{"formula": "tetragonal Sb₃O₄Br", "sg": "P4/mmm", "xc": "HSE06 hybrid DFT", "atomic volume [Å3/atom]": 16}
{"formula": "SrCaO2", "sg": "I41/amd", "case": "-1.5% uniaxial strain along [110]", "xc": "MACE-MPA-0 (machine-learned potential)", "energy relative to the unstrained structure [meV atom⁻¹]": 1.751, "axial stress under uniaxial loading (tensile positive) [GPa]": -2.394}
{"formula": "purple plague (AuAl2)", "sg": "Fm-3m", "xc": "HSE12+SOC", "lowest q = 0 optical phonon frequency ν_opt (minus sign if imaginary) [cm-1]": 233.4}
{"formula": "ilmenite-type TiNiO₃", "xc": "SCAN+rVV10", "remark": "not the ground state", "maximum local spin moment [μB]": 1.666, "experiment": "ordered moment = 2.25 μB (ilmenite, for Ni)"}